Computed values

ωB97M-V//r2SCAN+rVV10 run on amorphous Ta₂O₅ surface bearing 4.7 OH groups per nm², tetrakis(dimethylamido)hafnium adsorbed on a full inhibitor layer of acetylacetone (enol) (bound by Hacac + OH* → C5H7O2* + H2O; 3.1 per nm²), less one molecule per cell,, 1.27 nm² cell (remark: not checked against measurements; one patch of a glass that a learned potential made; the slab has a lower form) finished: adsorption energy for molecular (undissociated) adsorption, negative if favorable = -0.91 eV
rev-vdW-DF2//r2SCAN+rVV10 run on bare Ru(0001), reaction Ru(tmm)(CO)3 → Ru(tmm)(CO)2* + CO* (Ru(tmm)(CO)3 = tricarbonyl(trimethylenemethane)ruthenium) at a full inhibitor layer of butanal (bound by butanal → C4H7O* + ½ H2; 3.8 per nm²), 1.57 nm² cell (remark: not checked against measurements; the inhibitors move aside, over an unknown barrier) finished: ΔE, separated reactants → adsorbed products = -0.37 eV
DFT-PBEsol run on CuAu-I ordered GaInAs₂, diffusion of interstitial carbon, an ordered alloy, path: the lowest for long-range travel within one plane, charge +2 (remark: not checked against measurements) finished: migration energy ΔE_m = 1.01 eV
rev-vdW-DF2//r2SCAN+rVV10 run on clean Mo(110) surface, reaction Hf(NMe2)4 → C8H23HfN4* + H* (by C-H scission; Hf(NMe2)4 = tetrakis(dimethylamido)hafnium) at a full inhibitor layer of (dimethylamino)trimethylsilane (bound by SiMe3(NMe2) → SiC5H14N* + ½ H2; 2.0 per nm²), less one molecule per cell,, 1.54 nm² cell (remark: not checked against measurements; its electronic state is in doubt) finished: transition-state level, with the zero of energy at the separated reactants = -1.72 eV, activation energy from the adsorbed state = 0.30 eV, shift of the transition-state energy by the inhibitor, inhibited less uninhibited surface, each at its best site = 1.10 eV
PBEsol on rescaled r2SCAN geometries run on MgO [Fm-3m], cleavage on the (311) plane, with a stepped cut in a cell of 5.14 × 5.93 Å at 107° (remark: not checked against measurements; may depend on the slab's thickness) finished: Griffith work of fracture after relaxation (both fracture surfaces together, lowest-energy structure identified by r2SCAN) = 4.33 J m-2
PBE0-D3(BJ)//ωB97X-D3(BJ) run on the gas-phase dissociative electron attachment e⁻ + RhCl(PF3) → Rh(PF3)⁻ + Cl (remark: not checked against measurements; a ground state's spin is unsure) finished: E_th (thermochemical, 0 K) = 1.97 eV
r2SCAN on r2SCAN+rVV10 geometries run on amorphous SiO2 with 4.1 OH per nm², S atom (in a molecule with no bond to the surface; bonded to H and C; accepting an H bond from O) of intact adsorbed EtSH, coverage 0.69 per nm² (remark: one small patch, and a learned potential made the glass; the surface is metastable, as it has a lower form) finished: net Bader charge of the sulfur atom in the ground state = 0.02 e, final-state Bader charge of S, including the core-hole charge = -0.03 e, increase in the adsorbate's Bader electron population with the core hole (an overestimate of the charge transfer) = 0.10
HSE06 (relaxed in HSE06) run on O_i defect in amorphous In-Ga-Zn oxide, cation ratio In:Ga:Zn = 2:1:3, at a site where it rests at charge 0 as a peroxide ion, with O bonded to Zn at 1.95 Å, Zn at 2.13 Å, In at 2.24 Å, and O bonded to Zn at 2.02 Å, Ga at 2.16 Å, Zn at 2.47 Å, Fermi level at the conduction band minimum, against ½O2 (remark: a learned potential made the glass; not checked against measurements, and a related check on crystals missed; one site in one model; a lower form of another sort isn't counted) finished: ΔE_f (charge -1) = 0.84 eV
HSE06 on r2SCAN geometries run on amorphous multicomponent oxide with In, Ga and Zn cations in a mole ratio of 4:2:3, Ga atom (bonded to 4 O; 2.87 Å from the defect) at an O vacancy (charge 0; the missing O was bonded to 1 In and 2 Ga; nearest metals Ga at 1.5 Å, In at 1.7 Å, Ga at 2.9 Å, In at 3.0 Å and Zn at 3.2 Å) (remark: such values missed their lab check; a learned potential made the glass) finished: NQCC C_Q for Ga-71 = 36.4 MHz
r2SCAN+rVV10 run on amorphous SiCN:H with a hydrogen content of 39 at.% (simulation cell Si₃₆N₂₂C₂₈H₅₄), reaction Si-H + HF → Si-F + H2 of one molecule with one Si-H bond, at one 1.5 Å bond picked as typical, with the attacked Si bonded to 1 H, 1 N and 2 C, and the leaving H to 1 Si, at the transition state (remark: the glass is a bond-switching model) finished: partial charge of the attacked silicon from Bader analysis = 2.82 e, Bader charge of the leaving hydrogen = -0.29 e, Bader charge on the F atom of the molecule = -0.79 e, Bader charge q(H) of the transferred atom = 0.25 e
RPBE//r2SCAN+rVV10 run on α-AlF3(01-12) at its fivefold site, reaction Al(CH3)* + 2 F* → Al vacancy + AlF2(CH3)(g) at a top Al atom (originally bonded to 5 F), 1.92 nm² cell (remark: not checked against measurements; a state may be metastable) finished: desorption energy of the etching product = 2.03 eV
r2SCAN-D4/SMD//B3LYP-D4 run on Si–Si bond cleavage in the silicon cluster model SiH₃-SiH₃ by HF₂⁻ in aqueous solution, 3 further explicit waters, etchant at 1 mol/L, associative path (remark: this method missed its lab check; no saddle was found, so a constrained structure stands in for it; in ωB97M-V/SMD it lies below a neighboring minimum, so is no barrier from that side) finished: G_rel of the second TS (Si–Si bond rupture, 25 °C, zero at the isolated reactants) = 92.0 kJ mol⁻¹